Q: What does HSE06 give for ZrNiF6 [Fm-3m, #225] (-0.75% (001) biaxial strain)?
A: The magnetization M is 0.25 μB per atom.

Task: estimate the r2SCAN result for L12 PtMn3 [Pm-3m, #221] (-1.2% [110] uniaxial strain).
Answer: magnetization M 3.09 μB per atom

Task: estimate the HISS result for gadolinium vanadate [P4/nbm, #125] (-3% [110] uniaxial strain).
Answer: magnetization M 1.17 μB per atom

Q: What does WC give for Cu2PdFe [P4mm, #99] (-2% [100] uniaxial strain)?
A: The magnetization M is 0.76 μB per atom.

Q: What does optB88-vdW+SOC give for FeMn2Ti3 [P4/mmm, #123]?
A: The magnetization M is 0.15 μB per atom.

Task: estimate the r2SCAN+rVV10 result for RuCaO4 [I41/a, #88] (+0.5% (001) biaxial strain).
Answer: magnetization M 0.00 μB per atom

Task: estimate the PBEsol result for MnCuYGe2 [I-4m2, #119] (+0.75% [110] uniaxial strain).
Answer: magnetization M 0.62 μB per atom

Task: estimate the PBEsol+SOC result for manganese aluminum boride MAB phase.
Answer: magnetization M 0.16 μB per atom

Task: estimate the PBEsol result for Mn2CuAs2O8 [P-1, #2] (at the lattice parameters of CuZn2As2O8).
Answer: magnetization M 0.69 μB per atom

Task: estimate the r2SCAN result for MnHgSe2 [R3m, #160] (remark: not the ground state).
Answer: magnetization M 1.25 μB per atom

Task: estimate the HSE06 result for MnCo [Pm-3m, #221].
Answer: magnetization M 2.85 μB per atom

Q: What does PBEsol give for iron telluride [P63/mmc, #194]?
A: The magnetization M is 0.73 μB per atom.

Task: estimate the LDA result for ZrVI6 [P-31m] (remark: not the ground state).
Answer: magnetization M 0.31 μB per atom

Q: What does mBEEF give for AlCuNiTa [F-43m, #216] (at the lattice parameters of TaIrCuAl)?
A: The magnetization M is 0.00 μB per atom.

Q: What does rSCAN give for NiIrZrZn [F-43m, #216] (at the lattice parameters of MgZrIrNi) (remark: doubtful)?
A: The magnetization M is 0.07 μB per atom.

Task: estimate the PBEsol result for RhFr2F5 [P4/mmm, #123].
Answer: magnetization M 0.02 μB per atom

Q: What does PBEsol+SOC give for VHf2C [P63/mmc, #194]?
A: The magnetization M is 0.29 μB per atom.

Task: estimate the HSE12s result for NbCo5 [Cmmm] (remark: doubtful: the cell isn't fully relaxed).
Answer: magnetization M 1.58 μB per atom

Q: What does LDA give for AgPdTi2 [Fm-3m, #225]?
A: The magnetization M is 0.00 μB per atom.

Q: What does r2SCAN give for CaFeF6 [R-3]?
A: The magnetization M is 0.50 μB per atom.

Q: What does optB86b-vdW give for IrMn3 [Pm-3m, #221] (remark: doubtful)?
A: The magnetization M is 0.33 μB per atom.

Task: estimate the PBEsol result for FeCo2In4 [I4/mmm] (remark: doubtful).
Answer: magnetization M 0.02 μB per atom

Task: estimate the r2SCAN result for MnFr2I2Cl4 [I4/mmm, #139].
Answer: magnetization M 0.33 μB per atom

Q: What does HSE06 give for Ni2CoFe [P4/mmm, #123]?
A: The magnetization M is 1.59 μB per atom.